DFT results

cubic Mg$_{3}$Pt$_{2}$Al in Fd-3m, neutral vacancy on the Al sublattice (V$_{Al}$), 24-atom supercell
functional: PBEsol
avg. 1NN radial relaxation around the defect (+ outward, − inward): 0.035 Å
largest host-atom relaxation distance: 0.111 Å

trigonal ordered In$_{0.25}$Al$_{0.75}$N in P3m1
functional: HSE06@PBE
calculated energy gap: 2.57 eV

tetragonal Zr$_{2}$TaC$_{3}$ in I4/mmm
functional: PBEsol
volume: 12.1 Å³/atom

orthorhombic ordered Sn$_{0.5}$Si$_{0.5}$ in Imm2
functional: r2SCAN
remark: doubtful: it includes the strain energy of another functional's geometry
E$_{f}$: 0.16 eV atom⁻¹

zinc-blende CdS in F-43m, (110) surface, 6.2 Å film
functional: HSE06
calculated energy gap: 2.81 eV
experiment: bulk CdS (sphalerite, F-43m): band gap 2.42 eV (298 K)

tetragonal ordered Al$_{0.5}$In$_{0.5}$P in P-4m2
functional: PBE+D4
arithmetic mean of the Voigt and Reuss shear moduli: 38.37 GPa
Young's modulus (Voigt–Reuss–Hill average): 98.74 GPa
energy relative to the composition-weighted average of InP and AlP in their F-43m forms: 12.56 meV atom⁻¹
isotropic Poisson ratio (VRH): 0.287
polycrystalline longitudinal sound velocity: 5.866 km s⁻¹
polycrystalline transverse sound velocity: 3.207 km s⁻¹

PbCl$_{2}$, ultrathin sheet
functional: PBEsol
electron affinity (EA): 4.29 eV

trigonal LiGaS$_{2}$ in P3m1, neutral vacancy on the Ga sublattice (V$_{Ga}$), 36-atom supercell
functional: PBEsol
avg. 1NN radial relaxation around the defect (+ outward, − inward): -0.186 Å
largest host-atom relaxation distance: 0.747 Å

BiTeCl in P63mc, sheet, 1 layer
functional: HSE06@PBE
remark: doubtful
VBM depth below vacuum: 7.17 eV

SiGe in I-4m2, neutral Ge vacancy (next to 2 Ge and 2 Si), under -0.8% of biaxial strain in the (001) plane, 30-atom cell, Ge-rich
functional: PBEsol
defect formation enthalpy ΔH$_{f}$: 2.58 eV

triclinic ordered AlP$_{0.2}$As$_{0.6}$Sb$_{0.2}$ in P1, neutral vacancy on the Al sublattice (V$_{Al}$) (next to 1 As, 1 P and 2 Sb), 30-atom supercell
functional: r2SCAN
avg. 1NN radial relaxation around the defect (+ outward, − inward): -0.223 Å
largest host-atom relaxation distance: 0.466 Å

hexagonal Re$_{2}$C in P6$_{3}$/mmc, (10-10) slab, t$_{film}$ = 9.9 Å
functional: PBE
surface energy σ: 3.56 J m-2

orthorhombic InGaAlSb$_{3}$ in Imm2, (100) slab, t$_{film}$ = 8.9 Å
functional: PET-MAD-S 1.6+D3(BJ) (machine-learned potential)
surface energy σ: 0.66 J m-2

Li4TaNb3O12 in R3
functional: PBEsol
E$_{f}$: -2.71 eV atom⁻¹

trigonal ordered Ga$_{0.5}$Al$_{0.5}$N in P3m1, neutral vacancy on the Ga sublattice (V$_{Ga}$) (site 1 of 2), 32-atom supercell
functional: PBEsol
remark: doubtful: the moment doesn't fit the electron count, so bands are partly filled on this k-mesh
calculated maximum gap around the Fermi energy: 1.515 eV
calculated energy separation between the highest filled and lowest empty states: 0.000 eV

monoclinic ordered SnS$_{1.25}$Se$_{0.75}$ in Cm, substitutional Bi on the Sn site (Bi$_{Sn}$) (next to 4 S and 2 Se), with 25% bismuth
functional: PBEsol
a-axis length: 12.71 Å
unit cell dimension b: 7.536 Å
cell parameter along the c axis: 7.575 Å
average bond length at the dopant site (6 nearest neighbors): 2.773 Å
per-atom volume change ΔV/V$_{0}$: 3.370 %